Calculated properties

amorphous SiBCN with 8% H (modelled as Si28B24N54C8H10), reaction Si-N + NH3 → Si-NH2 + H-N of one molecule with one Si-N bond, at one 1.75 Å bond picked as typical, with the attacked Si bonded to 4 N, and the leaving N to 3 Si at angles of 99° and 125° to the bond | r²SCAN+rVV10 (remark: the glass is a bond-switching model; this glass's gap and easiest reactions may be those of defects) | calculated gap of the cell at Γ (before the molecule comes) 2.25 eV | calculated gap of the cell at Γ (with the molecule beside it, before it reacts) 2.27 eV
vitreous Ta₂O₅, reaction Ta-O + H2O → Ta-OH + H-O of one molecule with one Ta-O bond, single 1.85 Å bond picked for low TS energy, attacked Ta 5-fold coordinated by O, leaving O 2-fold coordinated by Ta, bond angle at that O 134° | PBE0-D3(BJ) on r²SCAN+rVV10 geometries (remark: a learned potential made the glass; the attacked bond doesn't fully break; a higher saddle may lie on the way) | calculated gap of the cell at Γ (at the transition state) 5.48 eV
amorphous carbon-doped silicon oxide (SiCOH) with a methyl/Si molar ratio of unity (represented by Si₂₂C₂₂O₃₃H₆₆), reaction Si-CH3 + H2 → Si-H + CH4 of one molecule with one Si-CH3 bond, one site picked for a low-lying TS, d(Si–C) = 1.85 Å, attacked Si bound to 2 O + 2 C, leaving C to 3 H + 1 Si, ∠Si–C–X = 111°, 111°, 113° | r²SCAN+rVV10 (remark: the glass is a bond-switching model) | calculated gap of the cell at Γ (before the molecule comes) 5.89 eV | calculated gap of the cell at Γ (with the molecule beside it, before it reacts) 5.98 eV | calculated gap of the cell at Γ (at the transition state) 4.75 eV | calculated gap of the cell at Γ (in the product) 5.97 eV
porous OSG (SiCOH) with CH3/Si = 2/3 (Si₂₇C₁₈O₄₅H₅₄ cell), reaction Si-CH3 + HCl → Si-Cl + CH4 of one molecule with one Si-CH3 bond, one representative site, d(Si–C) = 1.83 Å, attacked Si bound to 3 O + 1 C, leaving C to 3 H + 1 Si, ∠Si–C–X = 110°, 110°, 112° | PBE0-D3(BJ) on r²SCAN+rVV10 geometries (remark: the glass is a bond-switching model) | calculated gap of the cell at Γ (before the molecule comes) 7.82 eV | calculated gap of the cell at Γ (with the molecule beside it, before it reacts) 7.85 eV | calculated gap of the cell at Γ (at the transition state) 6.82 eV | calculated gap of the cell at Γ (in the product) 7.87 eV
hydrogenated amorphous silicon carbonitride (SiCN:H) with 39% H (modelled as Si36N22C28H54), reaction Si-N + H2 → Si-H + H-N of one molecule with one Si-N bond, at one 1.73 Å bond picked as typical, with the attacked Si bonded to 2 N and 2 C, and the leaving N to 1 H and 2 Si at angles of 121° and 123° to the bond | r²SCAN+rVV10 (remark: the glass is a bond-switching model) | calculated gap of the cell at Γ (before the molecule comes) 4.08 eV | calculated gap of the cell at Γ (with the molecule beside it, before it reacts) 4.09 eV | calculated gap of the cell at Γ (at the transition state) 4.12 eV | calculated gap of the cell at Γ (in the product) 4.11 eV
amorphous SiOCN with 11 at.% H (Si₄₀O₄₀N₁₈C₁₀H₁₄ model), reaction Si-N + H2O → Si-OH + H-N of one molecule with one Si-N bond, one representative scissile bond of 1.72 Å making angles of 122° and 127° at N, first shells: 2 O and 2 N around the attacked Si, 3 Si around the leaving N | PBE0-D3(BJ) on r²SCAN+rVV10 geometries (remark: the glass is a bond-switching model; the attacked bond doesn't fully break) | calculated gap of the cell at Γ (at the transition state) 5.91 eV | calculated gap of the cell at Γ (in the product) 5.80 eV
vitreous Zr₂Al₂O₇, reaction Zr-O + HF → Zr-F + H-O of one molecule with one Zr-O bond, one scissile bond of 2.03 Å picked for a low-energy TS, attacked Zr centre bearing 7 O, departing O bearing 1 Al and 2 Zr at 104° and 129° to the scissile bond | PBE0-D3(BJ) on r²SCAN+rVV10 geometries (remark: a learned potential made the glass) | calculated gap of the cell at Γ (before the molecule comes) 5.81 eV
vitreous InGaZnO₄, reaction Ga-O + H2 → Ga-H + H-O of one molecule with one Ga-O bond, attack at Ga 4-fold coordinated by O, leaving O linked to 2 Ga and 1 Zn at 89° and 96° to the reacting bond, one 1.84 Å bond chosen for low product energy | PBE0-D3(BJ) on r²SCAN+rVV10 geometries (remark: a learned potential made the glass) | calculated gap of the cell at Γ (before the molecule comes) 3.24 eV | calculated gap of the cell at Γ (with the molecule beside it, before it reacts) 3.33 eV
amorphous SiC:H with a hydrogen content of 42 at.% (simulation cell Si₄₀C₄₄H₆₀), reaction Si-Si + NH3 → Si-NH2 + H-Si of one molecule with one Si-Si bond, at one 2.39 Å bond picked for a low transition state, with the attacked Si bonded to 2 C and 2 Si, and the leaving Si to 1 H, 2 C and 1 Si at angles of 98°, 116° and 116° to the bond | PBE0-D3(BJ) on r²SCAN+rVV10 geometries (remark: the glass is a bond-switching model) | calculated gap of the cell at Γ (before the molecule comes) 4.35 eV | calculated gap of the cell at Γ (with the molecule beside it, before it reacts) 4.29 eV | calculated gap of the cell at Γ (at the transition state) 3.18 eV | calculated gap of the cell at Γ (in the product) 4.25 eV
vitreous Si₂N₂O, reaction Si-O + HF → Si-F + H-O of one molecule with one Si-O bond, one typical bond, r = 1.64 Å, θ(Si–O–Si) = 114°, nearest neighbors of attacked Si: 1 O and 3 N, of leaving O: 2 Si | PBE0-D3(BJ) on r²SCAN+rVV10 geometries (remark: a learned potential made the glass) | calculated gap of the cell at Γ (before the molecule comes) 4.96 eV | calculated gap of the cell at Γ (with the molecule beside it, before it reacts) 5.05 eV
vitreous SiO₂, reaction Si-O + HCl → Si-Cl + H-O of one molecule with one Si-O bond, for one representative 1.62 Å Si–O bond, attacked Si coordinated by 4 O, leaving O by 2 Si, Si–O–Si angle 140° | r²SCAN+rVV10 (remark: a learned potential made the glass) | calculated gap of the cell at Γ (before the molecule comes) 6.22 eV | calculated gap of the cell at Γ (with the molecule beside it, before it reacts) 6.21 eV
vitreous Ga₂O₃, reaction Ga-O + H2O → Ga-OH + H-O of one molecule with one Ga-O bond, for one 1.79 Å Ga–O bond selected for low product energy, attacked Ga coordinated by 4 O, leaving O by 2 Ga, Ga–O–Ga angle 103° | PBE0-D3(BJ) on r²SCAN+rVV10 geometries (remark: a learned potential made the glass) | calculated gap of the cell at Γ (before the molecule comes) 4.58 eV | calculated gap of the cell at Γ (with the molecule beside it, before it reacts) 4.56 eV